DFT results

crystal, case, functional, remark, "reverse barrier height, E_b,rev, from products at infinite separation on the surface [eV]"
SiH4* → SiH3* + H* on Si-terminated Mo3Si(110) with 17.7 Si/nm² preadsorbed, periodic surface cell of 1.35 square nanometres, r2SCAN+rVV10//rev-vdW-DF2, the same calculation in rev-vdW-DF2 missed its lab check on clean surfaces' barriers; the surface itself rearranges; the layer rearranges into a lower form than its reference; the saddle has no imaginary mode on a rigid slab; the search may have missed a lower arrangement of the layer, 1.62